DFT results

formula, system, functional, forming Al–Br bond length [Å], Mayer bond order of the developing aluminum–bromine bond
transition state of the gas-phase ligand exchange SiBr4 + Al(N(CH3)2)3 → SiBr3N(CH3)2 + Al(N(CH3)2)2Br, singlet path, ωB97X-D3(BJ), 2.70, 0.32